| Compound | Functional | Remark | Energy change on exchange with a top-layer atom [eV] |
|---|---|---|---|
| isolated Ir adatom on a monolayer of Cu grown pseudomorphically on Ir(111) | r²SCAN+rVV10 | it's partly embedded in the top layer; the added element's arrangement is assumed | -1.199 |
| single Mg adatom on the Ag(100) surface | r²SCAN+rVV10 | - | -0.030 |